Computed values

N(ads) on Rh(111) with an existing PF$_3$ coverage of 3.0 nm⁻², 1.01 nm² cell
functional: rev-vdW-DF2
shortest interfacial N–Rh bond, adsorbate N to surface Rh: 1.89 Å